According to r²SCAN, Ag at the (21-31) twin boundary in hcp Ru (most stable site, one solute atom per 0.93 nm²) has a nearest Ru neighbor distance of the Ag solute of 2.64 Å, a net Bader charge of the Ag solute of -0.12 e and a Voronoi cell volume of the Ag solute of 15.8 Å3.